{"formula": "C₆H₁₀O₃", "sg": "#145", "xc": "r2SCAN+rVV10 shifted to the HSE06 gap", "zero-frequency electronic refractive index": 1.57, "ε∞": 2.45, "index of refraction n for 589 nm light": 1.58, "long-wavelength birefringence": 0.049, "optical birefringence at 589 nm": 0.052, "Abbe coefficient": 67}
{"formula": "EuAg2Si2", "sg": "I4/mmm", "xc": "DFT (r2SCAN)", "ΔHf [eV per atom]": -0.38}
{"formula": "Mg₂SnS", "sg": "#166", "xc": "DFT (r2SCAN)", "mean Bader charge on magnesium atoms [e]": 1.63, "mean Bader charge on tin atoms [e]": -1.45, "mean Bader charge on sulfur atoms [e]": -1.80}
{"formula": "Nb6Mo5Co", "sg": "Immm", "xc": "DFT (r2SCAN)", "mean Bader charge on niobium atoms [e]": 0.63, "mean Bader charge on molybdenum atoms [e]": -0.61, "mean Bader charge on cobalt atoms [e]": -0.77}
{"formula": "Ba₄FeTa₁₀O₃₀", "sg": "#44", "xc": "r2SCAN+U shifted to the HSE06 gap", "RI at 589 nm (along a)": 2.27, "refractive index nb at 589 nm": 2.21, "refractive index along the c axis at 589 nm": 2.23}
{"formula": "Cs₂CrNp₂Se₆", "sg": "#12", "xc": "r2SCAN+rVV10", "saturation magnetization [T]": 0.32}
{"formula": "BiFe(SeO₃)₃", "sg": "#19", "xc": "r2SCAN+U", "principal EFG component Vzz at the Bi site [×10²¹ V/m²]": -27.7, "(Vxx − Vyy)/Vzz at the Bi site": 0.41, "Bi quadrupolar coupling magnitude [MHz]": 282, "position of the highest-frequency peak in the bismuth NQR spectrum [MHz]": 46.4, "principal EFG component Vzz at the Fe site [×10²¹ V/m²]": -3.26, "(Vxx − Vyy)/Vzz at the Fe site": 0.06}
{"formula": "Y₈RuZn₂", "sg": "#12", "xc": "DFT (r2SCAN)", "shear modulus μ [GPa]": 22.2, "modulus of elasticity in tension [GPa]": 58.7, "Poisson's ratio (μ)": 0.32, "crystal density [g/cm3]": 5.36, "bulk modulus of elasticity [GPa]": 54.7, "universal anisotropy factor AU": 1.9}
{"formula": "TbDy₂YN₄", "sg": "#10", "xc": "DFT (r2SCAN)", "me* [m_0]": 0.19}
{"formula": "KPbVBr₆", "sg": "#163", "xc": "r2SCAN+U+rVV10", "ΔHf [eV per atom]": -1.22}
{"formula": "Y2NbMnSi2", "sg": "P-4m2", "xc": "DFT (r2SCAN)", "4d orbital population per Y atom (occupied states)": 2.1, "occupied Y 4d band centre relative to EF [eV]": -1.94, "4d orbital population per Nb atom (occupied states)": 4.4, "occupied Nb 4d band centre relative to EF [eV]": -2.12, "3d orbital population per Mn atom (occupied states)": 5.6, "occupied Mn 3d band centre relative to EF [eV]": -2.62}
{"formula": "La₃ScO", "sg": "#221", "xc": "r2SCAN+rVV10", "ΔHf [eV per atom]": -1.25}
{"formula": "Sr₂Pd₄AlGe₃", "sg": "#115", "xc": "DFT (r2SCAN)", "interband part of Im ε(ω) at a photon energy of 0.5 eV": 84, "interband part of Im ε(ω) at a photon energy of 0.75 eV": 50, "interband part of Im ε(ω) at a photon energy of 1 eV": 29, "interband part of Im ε(ω) at a photon energy of 1.25 eV": 22, "interband part of Im ε(ω) at a photon energy of 1.5 eV": 17, "interband part of Im ε(ω) at a photon energy of 2 eV": 12}
{"formula": "GdRe₄Si₂", "sg": "#58", "xc": "DFT (r2SCAN)", "remark": "metallic, and in good metals electrons carry most of the heat", "bulk-to-shear modulus ratio": 2.23, "longitudinal wave velocity [km/s]": 5.32, "transverse sound velocity [km/s]": 2.82, "Debye velocity [km/s]": 3.15, "Debye temperature θD [K]": 372, "κ_min [W/m-K]": 0.96}
{"formula": "Hf₄N", "sg": "#221", "xc": "DFT (r2SCAN)", "DOS at EF with SOC [per eV per atom]": 0.87, "cohesive energy Ec including the spin-orbit interaction [eV per atom]": 6.54}
{"formula": "C₂H₉N₄O₄P", "sg": "#9", "xc": "r2SCAN+rVV10", "electron effective mass along the a axis [m_0]": 2.0, "electron mass parallel to the b-axis [m_0]": 9.9}
{"formula": "TlWSbO6", "sg": "Ima2", "case": "121Sb Mössbauer spectrum", "xc": "DFT (r2SCAN)", "chemical isomer shift of antimony with respect to InSb [mm/s]": 8.83, "electric quadrupole interaction parameter eQV_zz for antimony [mm/s]": 1.93, "principal EFG component Vzz at the Sb site [×10²¹ V/m²]": -4.41, "(Vxx − Vyy)/Vzz at the Sb site": 0.42}
{"formula": "tin selenide", "sg": "#107", "xc": "r2SCAN+rVV10", "DOS at EF with SOC [per eV per atom]": 0.00}
{"formula": "Ba4PuN5", "sg": "I4", "xc": "DFT (r2SCAN)", "principal EFG component Vzz at the Ba site [×10²¹ V/m²]": 16.4, "(Vxx − Vyy)/Vzz at the Ba site": 0.96, "Ba quadrupolar coupling magnitude [MHz]": 93.4, "position of the highest-frequency peak in the barium NQR spectrum [MHz]": 53.4}
{"formula": "La₄Sb₃N₂", "sg": "#12", "xc": "r2SCAN+rVV10", "La 5d contribution to N(EF) in states per eV per La atom": 0.20, "La 4f contribution to N(EF) in states per eV per La atom": 0.079, "Sb 5s contribution to N(EF) in states per eV per Sb atom": 0.007, "Sb 5p contribution to N(EF) in states per eV per Sb atom": 1.00, "N 2p contribution to N(EF) in states per eV per N atom": 0.26}
{"formula": "Ra₂BiNbO₆", "sg": "#148", "xc": "DFT (r2SCAN)", "computed electronic band gap [eV]": 2.61}
{"formula": "HgN3", "sg": "P21/c", "xc": "r2SCAN+rVV10 shifted to the HSE06 gap", "zero-frequency electronic refractive index": 2.36, "ε∞": 5.56, "index of refraction n for 589 nm light": 2.54, "long-wavelength birefringence": 0.739, "optical birefringence at 589 nm": 0.871, "Abbe coefficient": 9.3}
{"formula": "Ca₃Ir₂As₄", "sg": "#12", "xc": "DFT (r2SCAN)", "mean Bader atomic volume of calcium [Å^3]": 13.8, "mean Bader atomic volume of iridium [Å^3]": 22.7, "mean Bader atomic volume of arsenic [Å^3]": 26.2}
{"formula": "Y₁₂Ni₆Si", "sg": "#204", "xc": "DFT (r2SCAN)", "average spin moment per Ni atom including induced moments [Bohr magnetons]": 0.24}